{"formula": "PtNiSi2", "case": "film, in (110) orientation,, about 9 Å thick, with Ir for the outermost Ni", "xc": "DFT (PBE)", "density of states within about 0.2 eV of the Fermi level [states/eV per atom]": 0.339}
{"formula": "orthorhombic Au3In", "sg": "No. 59", "case": "point defect V_Au^× (site 1 of 2), 32-atom cell", "xc": "r2SCAN meta-GGA", "density of states within about 0.4 eV of the Fermi level [states/eV per atom]": 0.293}
{"formula": "rock salt HfN", "case": "(001)-oriented surface, 11.3 Å film", "lab value": "HfN (Fm-3m): work function = 3.7 eV", "xc": "AM05", "work function [eV]": 2.08}
{"formula": "Si3H", "case": "2D sheet", "xc": "DFT (PBEsol)", "electron affinity [eV]": 3.85}
{"formula": "hexagonal Sc2In", "sg": "No. 194", "case": "(11-20)-oriented surface, 7.5 Å film", "xc": "MACE-MPA-0 (machine-learned potential)", "surface energy [J/m²]": 1.07}
{"formula": "trigonal Cu3Bi2", "sg": "No. 164", "case": "2D sheet, 2 layers", "xc": "PBE+D3", "remark": "doubtful", "density of states within about 0.2 eV of the Fermi level [states/eV per atom]": 0.396}
{"formula": "monoclinic ordered Al0.75Ga0.25Te0.25Se0.75", "sg": "No. 8", "xc": "PBE+D3(BJ)", "mean distance from Al to its 4 nearest neighbours [Å]": 2.499}
{"formula": "tetragonal TeMoO6", "sg": "No. 99", "xc": "DFT (PBEsol)", "mean electron effective mass [electron masses]": 0.36}
{"formula": "monoclinic FeCo4", "sg": "No. 12", "case": "(100)-oriented surface, 3.6 Å film", "xc": "DFT (PBEsol)", "surface energy [J/m²]": 2.87}
{"formula": "RuAl2", "sg": "I4/mmm", "case": "neutral Ru-on-Al antisite, 27-atom cell, Al-rich", "xc": "r2SCAN meta-GGA", "remark": "doubtful: it includes the strain energy of another functional's geometry", "formation energy [eV]": 4.15}
{"formula": "monoclinic ordered ZnS0.2Se0.8", "sg": "No. 8", "case": "point defect Zn_i^×, 30-atom cell, from the pure elements", "xc": "DFT-LDA", "remark": "doubtful: it includes the strain energy of another functional's geometry", "formation energy [eV]": 2.10}
{"formula": "L12 Ni3Fe", "lab value": "C11 = 246 GPa (298 K), C12 = 148 GPa (298 K), C44 = 124 GPa (298 K)", "xc": "PET-OMat-S (machine-learned potential)", "shear modulus (Hill average) [GPa]": 95.16, "Young's modulus (Hill average) [GPa]": 238.5, "elastic constant C11 [GPa]": 237.9, "elastic constant C12 [GPa]": 122.8, "elastic constant C44 [GPa]": 133.3, "Poisson's ratio (Hill average)": 0.253}
{"formula": "orthorhombic CoNi3Si8", "sg": "No. 47", "xc": "DFT (PBEsol)", "density of states within about 0.4 eV of the Fermi level [states/eV per atom]": 0.204}
{"formula": "HfTiO4", "sg": "I-4m2", "case": "(100) surface, 3.9 Å film", "xc": "DFT (PBE)", "electron affinity [eV]": 3.59}
{"formula": "trigonal ordered In0.25Ga0.75Te0.375Se0.625", "sg": "No. 156", "case": "point defect Sn_Ga (site 1 of 6), 5.56% Sn", "xc": "revPBE+D3(BJ)", "remark": "doubtful", "net spin moment of the cell [μB]": 0.273, "largest spin moment on one atom [μB]": 0.056}
{"formula": "ZrNbF6", "sg": "Fm-3m", "case": "neutral Zr-on-Nb antisite, 32-atom cell, from the pure elements", "xc": "PET-MAD-S 1.6 (machine-learned potential)", "formation energy [eV]": -3.31}